compound & space group & system & theory & remark & result \\
\hline
zinc-blende FeN & F-43m & Co substituting for Fe, 1 in 16 & r²SCAN+rVV10 & doubtful & D(E) averaged from about 0.4 eV below to about 0.4 eV above E$_{F}$ 0.524 states/eV per atom \\
orthorhombic Ga$_{2}$Zn$_{3}$Ag$_{3}$ & Amm2 & - & PW91 & - & D(E) averaged from about 0.4 eV below to about 0.4 eV above E$_{F}$ 0.267 states/eV per atom \\
tetragonal Pd$_{2}$LaSb$_{2}$ & P4/nmm & Pb incorporated on the Sb sublattice (4-fold site), 25% Pb & DFT-PBEsol & - & D(E) averaged from about 0.4 eV below to about 0.4 eV above E$_{F}$ 0.453 states/eV per atom \\
tetragonal Sn$_{2}$NbTiBa$_{4}$O$_{12}$ & I4/mmm & - & DFT-PBEsol & - & D(E) averaged from about 0.4 eV below to about 0.4 eV above E$_{F}$ 0.122 states/eV per atom; energy of mixing ΔE$_{mix}$ (reference states: Ba$_{2}$TiSnO$_{6}$ and Ba$_{2}$NbSnO$_{6}$, both in space group P4/mmm) -13.63 meV atom⁻¹ \\
NbTe4W & P-6m2 & Al incorporated on the Nb sublattice, substitution level 1/4 & rev-vdW-DF2 & - & D(E) averaged from about 0.4 eV below to about 0.4 eV above E$_{F}$ 0.465 states/eV per atom \\
monoclinic ordered W$_{0.5}$Mo$_{0.5}$Ge$_{0.5}$Si$_{1.5}$ & Cm & Ga incorporated on the Ge sublattice, 16.7% Ga & rVV10 & - & D(E) averaged from about 0.4 eV below to about 0.4 eV above E$_{F}$ 0.201 states/eV per atom \\
rhombohedral Ti$_{2}$Hf$_{3}$CN$_{4}$ & R3m & - & DFT-PBE & - & D(E) averaged from about 0.4 eV below to about 0.4 eV above E$_{F}$ 0.330 states/eV per atom \\
Ti3MoSi3Ge & Pmm2 & under -2.4% of biaxial strain in the (001) plane (on the ordered crystal's own axes) & DFT (r2SCAN) & - & D(E) averaged from about 0.4 eV below to about 0.4 eV above E$_{F}$ 0.562 states/eV per atom \\
tetragonal Hf$_{4}$CN$_{2}$ & I$\bar{4}$m2 & Sn incorporated on the Hf sublattice (4-fold site), 1 in 20 & DFT (r2SCAN) & - & D(E) averaged from about 0.4 eV below to about 0.4 eV above E$_{F}$ 0.400 states/eV per atom \\
hexagonal NbN & P$\bar{6}$2m & - & DFT-PBEsol & doubtful & D(E) averaged from about 0.4 eV below to about 0.4 eV above E$_{F}$ 0.147 states/eV per atom \\
tetragonal TlPt$_{5}$Si & P4/mmm & In incorporated on the Tl sublattice, under +2.25% of biaxial strain in the (001) plane (on the ordered crystal's own axes), 1 in 4 & DFT-PBE & doubtful & D(E) averaged from about 0.4 eV below to about 0.4 eV above E$_{F}$ 0.454 states/eV per atom \\
monoclinic TaSi$_{3}$C$_{2}$Ge$_{2}$ & Cm & - & DFT-PBEsol & - & D(E) averaged from about 0.4 eV below to about 0.4 eV above E$_{F}$ 0.257 states/eV per atom \\